Calculated properties

With rev-vdW-DF2, we obtain for the band of the rock of BH2 bonded to Si (one mode per cell) at the reacting site after the step BH3(g) → BH2* + H* (at the two atoms of one dimer (bare Si and bare Si)) on clean 2×1-reconstructed Si(001) surface (simulation cell of 2.4 nm²) (remark: the product may have lower forms) a harmonic wavenumber of 584 cm-1.

With HSE06-D3(BJ)//r²SCAN+rVV10, we obtain for the reaction FC6H4NH2 → C6H5FN* + H* (by N-H scission, opening one of the surface's Si-O bonds) on methylated a-SiO2 (SiOCH model) with 2.8 Si-CH3 and 1.4 OH per nm² (supercell area of 1.45 nm²) (remark: not checked against measurements; one patch of a glass that a learned potential made; the slab may have a lower form) a reaction energy (from the separated reactants to the adsorbed products) of -0.64 eV.

With r²SCAN+rVV10, we obtain for the band of the Si-N stretch of NH2 bonded to Si (mixed with the motion of the slab's own bonds; antisymmetric Si-N stretch of NH bonded to two Si; 3 modes per cell) on amorphous Si2N2O at surface coverages of 1.7 nm⁻² for NH2, 3.4 nm⁻² for OH and 3.4 nm⁻² for NH (simulation cell of 1.2 nm²) (remark: such values missed their lab check in r2SCAN+rVV10; one small patch, and a learned potential made the glass) a harmonic wavenumber (intensity-weighted mean) of 881 cm-1.

With optB88-vdW//rev-vdW-DF2, we obtain for the decomposition of adsorbed IrO(acac) to adsorbed Ir(acac) and an adsorbed O atom on Ir(211) (acac: acetylacetonate) (remark: the same calculation in rev-vdW-DF2 missed its lab check; the barrier may be too low, as DFT didn't follow the whole path) an activation barrier from the adsorbed reactant of 0.55 eV.